Ti3MnAl2 (Cmmm) by r²SCAN+SOC -> magnetic anisotropy energy density 0.013 MJ/m³, E_MCA 0.0019 meV per magnetic atom
MoFeAs (Pnma) by r²SCAN+SOC -> μ_orb of Mo (spins ∥ a) -0.005 μ_B, μ_orb of Mo (spins ∥ b) -0.002 μ_B
dimagnesium silicate (Mg2SiO4) (Cmc21), Ho substituting for Mg, 4a site (0, 0.11, 0), most favorable growth conditions for the defect by r²SCAN with HSE06 band edges -> formation energy in the +1 charge state with the Fermi level at the valence band maximum -3.31 eV, formation energy in the 0 charge state with the Fermi level at the valence band maximum 2.69 eV, formation energy in the -1 charge state with the Fermi level at the valence band maximum 8.35 eV
a-Al0.8B0.2O1.5 in contact with 4H-SiC by DFT (r2SCAN) (remark: a learned potential made the glass) -> mass density of the insulator 2.588 g/cm³, optical dielectric constant of the insulator 2.469
Sr4PtAg (P4/mmm) by DFT (r2SCAN) -> EFG Vzz (Pt) 0.29 ×10²¹ V/m², EFG asymmetry parameter η at the Pt site 0.00
Ti2AuAl (P4/mmm) by DFT (r2SCAN) -> EFG asymmetry parameter η at the Ti site 0.22, EFG Vzz (Au) -27.4 ×10²¹ V/m², EFG asymmetry parameter η at the Au site 0.00
cubic PbS (100)/cubic SrTiO3 (100) junction by r²SCAN+rVV10 with HSE06 band edges (remark: this method missed its lab check) -> band offset CBM(PbS) − CBM(SrTiO3) -0.56 eV
Sr5Ta4O15 (P-3c1), negative charge carriers (e⁻) by HSE06+SOC -> (S²σ/τ)_max at room temperature 7.6 ×10¹⁰ W/(m K² s), (S²σ/τ)_max at T = 600 K 21 ×10¹⁰ W/(m K² s), (S²σ/τ)_max at T = 900 K 34 ×10¹⁰ W/(m K² s)